1. bixbyite In2O3 (No. 206), pair made of a Si-for-In substitution and an O interstitial: HSE06 total magnetic moment in charge state +3 0 μ_B, total magnetic moment in charge state +2 1 μ_B, total magnetic moment in charge state +1 0 μ_B, total magnetic moment in charge state -1 0 μ_B
2. SnPF7 (No. 1), O-for-F substitution, position 1a, x/a = 0.03, y/b = 0.95, z/c = 0.43: r²SCAN+rVV10 with HSE06 band edges ZPL energy for electron capture by the 0 charge state 4.79 eV, dFC (electron capture, initial charge state 0) 1.85 eV, mean phonon energy ħω for electron capture at q = 0 57 meV, classical activation energy for non-radiative electron capture by a centre of charge 0 1.18 eV, PL peak position for radiative electron capture by the 0 charge state 2.95 eV, emission FWHM at 300 K for electron capture in charge state 0 0.85 eV
3. FeWB(100) slab (No. 62), B termination above Fe: r2SCAN E_surf 3.40 J/m^2
4. rutile SnO2, pair made of a Nb-for-Sn substitution and a Sn vacancy defect: HSE06 (remark: the host may rearrange around Nb_Sn–v_Sn(0); Nb_Sn–v_Sn can rearrange into a lower defect) (0/2-) transition level above the valence band 1.91 eV, (0/2-) transition level below the conduction band 0.93 eV
5. Al2PtHf6(10-10) slab (No. 189), a half-occupied layer of Hf termination above Al, Hf and Hf and, on the other side, a half-occupied layer of Hf termination above Hf2Pt: r2SCAN averaged surface energy E_surf 2.09 J/m^2, azimuthally averaged mean surface stress (tensile > 0) 2.2 N/m
6. Ti4MgN5(011) slab (No. 71), a half-occupied layer of Mg termination above N: r2SCAN direction-averaged surface stress (tensile positive) 2.1 N/m
7. chalcopyrite AlInAs2, Al vacancy defect, Δμ at the growth limit of lowest defect ΔHf: r²SCAN+rVV10 with HSE06 band edges (remark: further charges may be stable) formation energy at the VBM for charge state +1 1.90 eV, formation energy at the VBM for charge state 0 3.04 eV, formation energy at the VBM for charge state -1 3.77 eV, formation energy at the VBM for charge state -2 4.35 eV, formation energy at the VBM for charge state -3 5.52 eV
8. monoclinic TaLaO4, Ta vacancy defect, Δμ at the growth limit of lowest defect ΔHf: r²SCAN with HSE06 band edges formation energy at the VBM for charge state +2 3.35 eV, formation energy at the VBM for charge state +1 5.17 eV, formation energy at the VBM for charge state 0 6.20 eV, formation energy at the VBM for charge state -1 7.93 eV, formation energy at the VBM for charge state -2 10.15 eV, formation energy at the VBM for charge state -3 12.16 eV
9. LiErSe2 (R-3m), (10-14) surface, ending in LiErSe2 over LiErSe2: r2SCAN E_surf 0.46 J/m^2
10. In2SeS (No. 156): r²SCAN+rVV10 vertical distance between the top and bottom atoms of a layer 5.19 Å, single-layer strain on separation from the parent crystal 0.2 %, bulk interlayer spacing 9.24 Å, shortest interlayer contact 4.06 Å
11. AuMg2Sr (No. 63), neutral Au vacancy defect, Au-rich limit: r2SCAN defect formation energy 2.33 eV
12. cubic perovskite MnKF3(110) slab (No. 221), a half-occupied layer of F termination above KMnF, from the bulk band edges: HSE06 E_vac − E_VBM 6.74 eV
13. Al3Ga2O8(110) slab (No. 12), O termination above O and Ga: r2SCAN E_surf 1.63 J/m^2
14. WTa (No. 221), dilute Cu dopant: r2SCAN (remark: it replaces W) dissolution enthalpy under solute-saturated conditions 0.65 eV, ΔV -2.6 Å³ per solute atom
15. Ba3ZnRu2O9 (P63/mmc), (0001) surface, ending in half a plane of Zn over 3 O, from the bulk band edges: HSE06 E_vac − E_VBM 5.55 eV
16. monoclinic MnGeO3(110) slab, O termination above Mn, from the bulk band edges: HSE06 E_vac − E_CBM 3.92 eV
17. Au3ScO6 (P-1), self-trapped electron: r2SCAN polaron stabilization energy 0.19 eV, energy level below the conduction band minimum 0.59 eV, structural distortion energy ΔE_dist 0.40 eV
18. švenekite (CaH4As2O8), (1-10) slab, H termination above O, from the bulk band edges: HSE06 E_vac − E_CBM 2.53 eV
19. C15 Al2Ca(111) slab (No. 227), a half-occupied layer of Ca termination above 3 Al: r2SCAN electron work function 2.54 eV
20. Ga5CoDy(101) slab (No. 123), a half-occupied layer of Dy termination above Ga: r2SCAN electron work function 3.61 eV
21. TiCr2La2BaO9(110) slab (No. 65), a half-occupied layer of BaO termination above CrO2, from the bulk band edges: HSE06 E_vac − E_VBM 4.27 eV
22. ZnMg3Te4 (No. 215), Mg vacancy defect, Δμ at the growth limit of lowest defect ΔHf: r²SCAN+rVV10 with HSE06 band edges (remark: further charges may be stable) energy of defect formation with the Fermi level at the gap centre 1.38 eV
23. Bi2CaO4(0001) slab (No. 166), Bi termination above O, from the bulk band edges: r²SCAN+rVV10 E_vac − E_CBM 2.15 eV
24. diamond cubic Si (No. 227), pair made of substitutional S and a F interstitial: HSE06 E_bind (energy released on pairing) for S_{Si} (q = 0) + F_{i} (q = +1) ⇌ (S_{Si}-F_{i}) (q = +1) 1.95 eV, E_bind (energy released on pairing) for S_{Si} (q = +1) + F_{i} (q = -1) ⇌ (S_{Si}-F_{i}) (q = 0) 1.58 eV